Ga2Al4P2Sb3As (P1) by r2SCAN (remark: doubtful) -> m_e* 0.37 mₑ
ZrNCl (R-3m), sheet, 2 layers by r2SCAN+rVV10 -> m_e* 0.54 mₑ
Zn2SeTe (P2) by PBE+rVV10L+U -> m_e* 0.08 mₑ
In3Se2S (Cm) by LDA (remark: doubtful: the gap is so narrow that the bands may be inverted) -> m_e* 0.06 mₑ
Na3LiGa4S8 (P-4) by LDA -> m_e* 0.29 mₑ
NiTiO2Br2 (Pmm2) by LDA+U (remark: doubtful) -> m_e* 3.84 mₑ
InGaSe2 (P-3m1) by LDA -> m_e* 0.07 mₑ
Hf3ZrSi4C8 (Cm) by PBEsol -> m_e* 0.62 mₑ
NaLi7F8 (Fm-3m) by PBE+D3(BJ) -> m_e* 0.81 mₑ
GaAl4As5 (Imm2) by PBEsol (remark: doubtful) -> m_e* 0.32 mₑ
Li3AlGa2O6 (C2/m) by PBE -> m_e* 0.46 mₑ
In3Ga3Se5Te (Cm), 2D sheet, layer count 1 by PBE+D3(BJ) -> m_e* 0.18 mₑ
In2Ga3P5 (Cm) by PBE -> m_e* 0.07 mₑ
GaAl4P4As (R3m) by AM05 -> m_e* 0.33 mₑ
BiSbSeTe2 (P21/m) by r2SCAN+rVV10 -> m_e* 0.10 mₑ
Mg6As2BiSb (Fmm2) by SCAN -> m_e* 0.10 mₑ
W2MoS3Se3 (Cm) by PBE (remark: doubtful) -> m_e* 0.56 mₑ
γ-InSe (R3m), sheet, 3 layers by LDA -> m_e* 0.13 mₑ
SnGeSi2O8 (P1) by SCAN -> m_e* 0.67 mₑ
AlIn2GaO6 (R3) by PBEsol -> m_e* 0.23 mₑ
Hf2ZrTiN4Br4 (Fmm2) by LDA (remark: doubtful) -> m_e* 0.44 mₑ
WMoSSe3 (Cm), 2D sheet, number of layers: 2 by r2SCAN+rVV10 (remark: doubtful) -> m_e* 0.57 mₑ
Ge2SSe (P21/m), 2D sheet, layer count 1 by PBE -> m_e* 0.28 mₑ
ScBiO2Se (Cmcm) by r2SCAN -> m_e* 0.57 mₑ
CsKMnH6 (F-43m) by PBEsol -> m_e* 2.91 mₑ
Sn3S2Se4, 2D sheet by PBEsol -> m_e* 0.33 mₑ
Zr2Se3S (Cm) by r2SCAN (remark: doubtful) -> m_e* 0.49 mₑ
Zn3Si2GeN6 (C2/m) by LDA (remark: doubtful) -> m_e* 0.42 mₑ
InGaAl2O6 (Cm) by LAK -> m_e* 0.32 mₑ
K3RbH4 (Pm-3m) by PBEsol -> m_e* 0.50 mₑ
Ca4CTeI2 (C2/m) by PBEsol -> m_e* 0.50 mₑ
In2TeSe (Cm), 2D sheet, number of layers: 2 by LDA -> m_e* 0.13 mₑ